First-principles data

Mo(CO)6 on a Ge(100)-(2×1) slab whose dimers each hold one OH and one H, with all OH on the same side of the row, non-dissociative adsorption, θ = 0.78 nm⁻²; r2SCAN+rVV10; minimum non-bonding separation of adsorbate O from surface Ge 2.98 angstrom; largest-magnitude change in Mo-C bond length on adsorption (signed) -0.025 angstrom